First-principles data

Sc4ZrRh (C2/m) by r2SCAN -> average volume per atom 21.7 Å3/atom
Al3GaNPAs2 (Cm) by GFN1-xTB (tight binding) -> average volume per atom 19.0 Å3/atom
tetragonal Co$_{4}$Pt$_{5}$Ni intermetallic (P4/mmm) by PBEsol -> average volume per atom 12.9 Å3/atom
GeSiC3 (Imm2) by PET-MAD-S 1.6 (machine-learned potential) -> average volume per atom 10.0 Å3/atom
monoclinic Cu$_{4}$Ge$_{2}$Hg$_{2}$S$_{5}$Te$_{3}$ (Pm) by PBEsol -> average volume per atom 22.5 Å3/atom
triclinic HLi$_{2}$PS$_{4}$ (P1) by PBEsol -> average volume per atom 18.1 Å3/atom
monoclinic SSb$_{2}$SeTe (Pm) by PET-OMat-S+D3(BJ) (machine-learned potential) -> average volume per atom 27.4 Å3/atom
orthorhombic AuS$_{2}$ScSeSn (Cmcm) by HSE06 -> average volume per atom 23.6 Å3/atom